First-principles data

Crystal  Theory  Remark  Result
YF3 (111) covered by Ce (111)  r2SCAN+rVV10  this method failed a lab check: a work of adhesion's change between two substrates  interfacial cleavage energy 0.99 J m-2; adhesion energy W_ad (capped at twice the metal's surface energy) 0.99 J m-2; contact angle θ 108 degrees
rhombohedral InSe (0001) with a cubic Nb3Ge (111) overlayer  r2SCAN+rVV10  -  smallest cross-interface atomic separation 2.60 Å; interfacial dipole -1.68 eV